DFT results

Q: What does HISS give for the nitrogen-on-oxygen substitutional defect in amorphous indium-gallium-zinc oxide (In:Ga:Zn molar ratio of 2:3:1) (threefold O site in the pristine host, with Ga at 1.83 Å and In at 2.01 and 2.33 Å) (remark: a learned potential made the glass; not checked against measurements, and a related check on crystals missed; one site in one model)?
A: The (+1/-1) charge transition level below the CBM is 1.53 eV and the (+1/-1) charge transition level above the VBM is 2.25 eV.

Task: estimate the r2SCAN+rVV10 result for ZrO₂:Ti (Pca2₁, Ti on 6.25% of cation sites) ((111) film, ε_xx = ε_yy = -3%, single SQS cell (Zr₃₀Ti₂O₆₄), lowest unconstrained switching pathway found, 32 f.u. switched) (remark: not checked against measurements; the path passes a structure below both polar states).
Answer: barrier height for polarization switching 12.4 meV per formula unit

Task: estimate the DFT-r2SCAN result for TiSi₂ [Fddd] (C54 phase, lattice parameters b < a < c, loaded normal to the (001) planes, cell laterally clamped) (remark: past the first instability in r2SCAN).
Answer: min. phonon freq. (12% tensile strain, small-supercell q-points, excl. Γ acoustic modes, imaginary if < 0) -1.36 THz and min. phonon freq. (18% tensile strain, small-supercell q-points, excl. Γ acoustic modes, imaginary if < 0) -4.50 THz

Task: estimate the RPBE result for nitrogen displaced off-center from the silicon lattice site in TiSi [Pnma] (remark: not checked against measurements).
Answer: formation energy above that of the most favorable N site, at the Ti-rich extreme where the formation energy of a native defect falls to zero 0.00 eV, formation energy above that of the most favorable N site, at the Si-rich extreme where the formation energy of a native defect falls to zero 1.38 eV and formation energy relative to the most stable N site, at the midpoint of the chemical potential range 0.00 eV

Q: What does HSE06 ΔSCF on r2SCAN+rVV10 geometries give for an F atom (bonded to C, and to Al of the surface; one of 2 alike) of intact adsorbed hexafluoroacetylacetone (enol) on pristine (0001) facet of α-phase Al₂O₃ (surface concentration Γ = 0.73 nm⁻²) (remark: its lab check passed, but had no case like this; at best metastable, as a reacted form is lower; a bond of the surface opens)?
A: The BE(F 1s) relative to E_vac of the surface prior to adsorption (single-line experimental calibration) is 693.76 eV.

Q: What does r2SCAN with semicore states give for an O atom (bonded to 1 In, 1 Ga and 1 Zn at 1.85 to 2.19 Å) in amorphous In-Ga-Zn oxide (In:Ga:Zn = 3:1:2) (defect-free, quenched sample 7) (remark: such values missed their lab check; a learned potential made the glass)?
A: The electric quadrupole coupling constant C_Q of the O-17 nucleus is 4.44 MHz.

Q: What does r2SCAN on r2SCAN+rVV10 geometries give for an O atom (bonded to Ti of the surface) of adsorbed atomic O on TiN(100) (clean surface) (surface concentration Γ = 0.86 nm⁻²) (remark: a bond of the surface opens)?
A: The ground-state QTAIM charge of O is -0.96 e, the q_Bader(O) with the core hole (hole charge included) is -0.64 e and the adsorbate Bader electron gain in the core-hole state (overstates charge transfer) is 0.67.

Q: What does rev-vdW-DF2 give for the reaction CH2C* → CHC* + H* on Ru(10-15) (remark: this method missed its lab check)?
A: The activation energy (E_a) relative to the adsorbed reactant state is 0.26 eV.

Q: What does DD-PBE0 on HSE06 geometries give for a complex of an As-on-Si substitution and a missing C atom in 4H-SiC [P6₃mc] (4H polytype, charge 0, spin 1/2, on the hexagonal site of Si and the quasi-cubic site of C, about Cs symmetry, nucleus: Si with 4 C at 1.88 to 1.90 Å, 3.06 Å from the atom with the most spin, mean of 2 alike)?
A: The net spin within the atom's Voronoi cell is 0.018 electrons.

Task: estimate the ωB97M-V/C-PCM//B3LYP-D4 result for the aqueous cleavage of the Si-N bond of Si(NH2)2(OH)-NHSiH3 (a cluster model of silicon nitride) by water (helped by acetic acid) (3 additional explicit H₂O, etchant at 1 mol L⁻¹, associative reaction path) (remark: this method missed its lab check; the change with temperature is unreliable; probably overstates the barrier, as another protonated group would leave first; ωB97M-V's Si-N barriers are far below those from measured etch rates).
Answer: decadic logarithm of the Eyring–Polanyi rate per bond in s⁻¹ at 80 °C with etchant at 1 mol dm⁻³ 6.4

Q: What does RPBE give for the asymmetric Σ3 [1-10] tilt boundary with (110) and (114) boundary planes in NiAl with the CsCl structure (remark: not checked against measurements)?
A: The work of separation is 2.84 J/m2.

Task: estimate the r2SCAN ΔSCF on r2SCAN+rVV10 geometries result for a C atom (in CH3; bonded to 3 H, and to Ga of the surface) of reacted GaMe3 (split into C2H6Ga (on As) and CH3 (on Ga)) on GaAs(110) (clean surface) (surface concentration Γ = 0.74 nm⁻²) (remark: its lab check passed, but had no case like this; other products may be lower).
Answer: BE(C 1s) relative to E_vac of the surface prior to adsorption (single-line experimental calibration) 288.03 eV

Q: What does B3LYP-D4/C-PCM with 12 explicit outer waters give for [Zr(C₄H₄O₆)(H₂O)₆]2+ (solvent: water) (square antiprismatic, singlet, ligand bound by 1 alcohol O and 1 carboxyl O, protonated at alcohol O and carboxyl O; ligand, in any protonation state: L-tartrate)?
A: The mean bond length from Zr to the ligand's alcohol O is 2.059 Å, the average Zr–O(carboxyl) bond length is 2.169 angstrom, the average zirconium–water bond length is 2.273 angstrom, the number of solute–outer water hydrogen bonds with the solute as donor is 11 and the H-bond count with outer waters (solute as acceptor) is 3.

Q: What does PBEsol on r2SCAN+rVV10 geometries give for a rutile TiO₂/ZrO₂ (001) superlattice (1 and 1 cation planes in turn, stress-free, space group Cmc21, the ideal rutile cell's axes a ≤ b) (remark: not checked against measurements)?
A: The avg. O Born effective charge (BEC, aa component) is -2.87 e, the mean oxygen dynamical effective charge along the b axis is -2.87 e and the average c-axis Born charge of oxygen is -3.07 e.

Q: What does LAK on r2SCAN geometries give for an O atom (bonded to 2 In and 1 Ga; 3.83 Å from the defect) at interstitial H (charge -1; as a hydroxyl; nearest metals Zn at 2.4 Å, In at 2.7 Å, Ga at 3.0 Å, Zn at 3.4 Å and Zn at 4.0 Å) in InGaZnO₄ (amorphous, low density, 4.75 g/cm³) (remark: such values missed their lab check; a learned potential made the glass; metals trap two of the electrons, and in HSE06 such forms are almost never as stable as charge +1; includes a lasting rearrangement of the glass)?
A: The electric quadrupole coupling constant C_Q of the O-17 nucleus is 4.78 MHz.

Q: What does PBE0-D3(BJ)//ωB97X-D3(BJ) give for the gas-phase dissociative electron attachment e⁻ + H2 → H⁻ + H (parent molecule: hydrogen) (remark: not checked against measurements)?
A: The 0 K thermochemical limit for the reaction is 3.66 eV.

Task: estimate the scalar-relativistic r2SCAN result for an isolated Mn⁰–Ta⁰ atom pair (different orbitals for different spins, lowest state found).
Answer: net number of unpaired electrons at 0.3 Å 2, net number of unpaired electrons at 0.35 Å 4, net number of unpaired electrons at 0.4 Å 4, net number of unpaired electrons at 0.45 Å 2, net number of unpaired electrons at 0.5 Å 2 and net number of unpaired electrons at 0.6 Å 2

Q: What does r2SCAN+rVV10 give for Al lattice-matched in-plane to an Pt(111) substrate?
A: The biaxial coherency strain relative to the film's own unstrained face-centered cubic (111) plane (positive in tension) is -1.6 %.

Task: estimate the scalar-relativistic r2SCAN result for an isolated Be⁰–Cl⁰ atom pair (positive sign corresponds to δ+ on Cl, lowest electronic state obtained).
Answer: dipole moment μ at an interatomic distance of 1.3 Å 1.09 D, dipole moment μ at an interatomic distance of 1.4 Å 0.79 D and dipole moment μ at an interatomic distance of 1.5 Å 0.44 D

Q: What does LC-ωPBE-D3(BJ)/SMD//B3LYP-D4 give for the Ge wet-etch step modeled by Ge-Ge cleavage of the GeH₂(GeH₃)-GeH₃ cluster with NH₃ in water (adduct-free direct pathway, 1 M etchant, 3 added explicit waters) (remark: this method missed its lab check; ωB97M-V's barriers for Ge and SiGe are far above those from measured etch rates)?
A: The Gibbs free energy barrier at 25 °C (largest rise from the reactants or any preceding minimum) is 162.4 kJ/mol and the decadic logarithm of the Eyring–Polanyi rate per bond in s⁻¹ at 25 °C with etchant at 1 mol dm⁻³ is -15.7.

Task: estimate the HSE06-D3(BJ)//r2SCAN+rVV10 result for the reaction O-H* + MoO2Cl2 → O-MoO2Cl* + HCl on OH-terminated a-MoO₃ (4.1 OH/nm²) as a model for molybdenum native oxide (A = 1.46 nm² per cell) (remark: not checked against measurements; one patch of a glass that a learned potential made).
Answer: E(separated products) − E(separated reactants) -0.19 eV

Task: estimate the CCSD(T)//ωB97X-D3(BJ) result for the gas-phase dissociation SiCl2(SMe) → SiCl(SMe) + Cl (remark: not checked against measurements).
Answer: bond dissociation energy D_0 2.76 eV

Q: What does LC-ωPBE-D3(BJ)/SMD//B3LYP-D4 give for the aqueous oxidation of the Ge-Si bond of GeH-Si at a corner of a ten-atom cage cut from silicon and capped with H, as on a (111) face, with Si elsewhere (a cluster model of SiGe) by peracetic acid (3 additional explicit water molecules, 1 M etchant, stepwise oxidation) (remark: this method missed its lab check; ωB97M-V's barriers for Ge and SiGe are far above those from measured etch rates)?
A: The Gibbs free energy barrier at 25 °C (largest rise from the reactants or any preceding minimum) is 137.4 kJ/mol and the decadic logarithm of the Eyring–Polanyi rate per bond in s⁻¹ at 25 °C with etchant at 1 mol dm⁻³ is -11.3.

Task: estimate the DFT-HSE06 result for S at a substitutional site in diamond cubic Si [Fd-3m] (net charge +2 e) (remark: from a small supercell, whose images affect the defect strongly).
Answer: onsite force constant Φ_ii of the sulfur atom along any direction 7.4 eV/Å²